{"compound": "SrZn2", "space_group": "P63/mmc", "system": "(10-10) surface, 10.0 Å film", "method": "PBEsol", "avg. NN distance rNN [Å]": 2.797, "extent of the slab's atomic coordinates along the surface normal [Å]": 8.594, "shortest interatomic distance d_min [Å]": 2.571}
{"compound": "rhombohedral AsNaNiO4", "space_group": "R-3, #148", "method": "HISS", "calculated max. energy gap near EF [eV]": 5.530, "calculated occupied-unoccupied gap [eV]": 5.530, "largest local magnetic moment (spin contribution) [Bohr magnetons]": 1.774}
{"compound": "orthorhombic GeHfPt(001) surface", "space_group": "Pnma, #62", "system": "film thickness 7.6 Å", "method": "HSE06", "E_surf [J/m^2]": 2.20}
{"compound": "CoIrGe2", "space_group": "P21", "method": "r2SCAN", "D(E) averaged from about 0.4 eV below to about 0.4 eV above EF [states/eV per atom]": 0.480, "E_mix (ref. CoGe and IrGe, both P213) [meV per atom]": 5.186}
{"compound": "trigonal AlInPSb", "space_group": "P3m1, #156", "system": "neutral Sb-on-P antisite defect, pure-element reservoirs, 36-atom supercell", "method": "LAK", "remark": "doubtful: it includes the strain energy of another functional's geometry", "ΔEf [eV]": 0.42}
{"compound": "trigonal Ag6Ba2In", "space_group": "P-3m1, #164", "method": "OFR2", "D(E) averaged from about 0.4 eV below to about 0.4 eV above EF [states/eV per atom]": 0.426}
{"compound": "tetragonal GaN5Sc4", "space_group": "I4/mmm, #139", "system": "In atom occupying a Sc lattice site (site 2 of 2), 1 out of 20", "method": "r2SCAN+rVV10", "remark": "doubtful: it includes the strain energy of another functional's geometry", "ΔE_sub [eV]": 4.78}
{"compound": "tetragonal Al4Ni3Pt(100) surface", "space_group": "I4/mmm, #139", "system": "film thickness 8.2 Å", "method": "HISS", "remark": "doubtful: it includes the strain energy of another functional's geometry", "E_surf [J/m^2]": 1.66}
{"compound": "In6N5As", "space_group": "Cm", "system": "neutral N vacancy (site 3 of 3), 36-atom cell, from the pure elements", "method": "MS0", "remark": "doubtful: it includes the strain energy of another functional's geometry", "ΔEf [eV]": 0.72}
{"compound": "tetragonal PdRu4Si5", "space_group": "P4/mmm, #123", "method": "r2SCAN", "volume [Å^3/atom]": 12.7}
{"compound": "cubic Cl6Rb2Ta", "space_group": "Fm-3m, #225", "method": "PBEsol", "incompressibility [GPa]": 14}
{"compound": "rhombohedral AgIrLa2(11-20) surface", "space_group": "R-3m, #166", "system": "film thickness 12.6 Å", "method": "BEEF-vdW", "D(E) averaged from about 0.2 eV below to about 0.2 eV above EF [states/eV per atom]": 0.615}